When a T-phase (P42/nmc) Hf<sub>0.5</sub>Zr<sub>0.5</sub>O<sub>2</sub> (112) film with 8 layers of metal ions and vacuum on both sides (orientation referred to a 3.6 Å × 3.6 Å × 5.2 Å cell, cation planes alternately Hf and Zr, 1 surface O replaced 1:1 with NH per 37 Å² on each face) is calculated with one-shot HSE06 on r2SCAN+rVV10 orbitals and geometries (remark: not checked against measurements; it may have no barrier to the lower form; sensitive to the arrangement of H; only metastable; the k-mesh can miss a band edge), the electron affinity E<sub>vac</sub> − E<sub>C</sub> (bulk E<sub>C</sub>, avg. of both faces) is 1.27 eV.
When an unsupported 5-cation-layer ZrO<sub>2</sub> (111) slab cleaved from the cubic Fm-3m phase (at a biaxial strain of +3%, bare, with symmetry imposed) is calculated with r2SCAN+rVV10 (remark: not checked against measurements; keeps its phase only while its symmetry is held; the k-mesh can miss a band edge), the electron affinity E<sub>vac</sub> − E<sub>C</sub> (bulk E<sub>C</sub>, avg. of both faces) is 3.10 eV.